DFT results

[r2SCAN+rVV10] CdH2I2 (space group I4/mcm): calculated bandgap = 3.27 eV
[HSE06] RbNiPu2S4 (space group Cmcm): calculated bandgap = 0.13 eV
[r2SCAN] ThHfCo2H6 (space group R-3m): calculated bandgap = 0.00 eV
[HSE06] Nb3W(PO4)6 (space group R3): calculated bandgap = 0.73 eV
[r2SCAN] PdCu14Zn (space group Amm2): calculated bandgap = 0.00 eV
[r2SCAN] Sc2CoSn2 (space group I41/amd): calculated bandgap = 0.00 eV
[HSE06] C12H15ClO3S (space group C2): calculated bandgap = 4.60 eV
[r2SCAN+U] U2Cm3O10 (space group Cm): calculated bandgap = 0.84 eV
[HSE06] VCr14Mn (space group Cmmm): calculated bandgap = 0.00 eV
[HSE06] K2Li2CdF6 (space group C2/m): calculated bandgap = 6.99 eV
[HSE06] AuGaTe (space group P21/c): calculated bandgap = 0.55 eV
[r2SCAN] AgCrTiS4 (space group I212121): calculated bandgap = 0.18 eV
[HSE06] YAg(SO4)2 (space group P21/m): calculated bandgap = 5.05 eV
[HSE06] C24H20N4O4 (space group P-1): calculated bandgap = 3.12 eV
[HSE06] CaMnO(BO3) (space group Pnma): calculated bandgap = 3.46 eV
[HSE06] Na3TbBi2Se6 (space group C2/m) (remark: 4f levels left out): calculated bandgap = 2.41 eV
[HSE06] MoOF2 (space group Immm): calculated bandgap = 0.00 eV
[r2SCAN] Ru5CuAl6 (space group Immm): calculated bandgap = 0.00 eV
[HSE06] Cu2Br3F (space group C2/m): calculated bandgap = 1.09 eV
[HSE06] K2HgZn2H6 (space group P-1): calculated bandgap = 3.60 eV
[r2SCAN] ScIr2Si (space group Cmcm): calculated bandgap = 0.00 eV
[HSE06] KSrCoBr5 (space group C2/c): calculated bandgap = 4.31 eV
[HSE06] SrGa2TiO6 (space group C2/c): calculated bandgap = 5.34 eV
[r2SCAN+rVV10] Rb4AsH (space group C2/c): calculated bandgap = 0.65 eV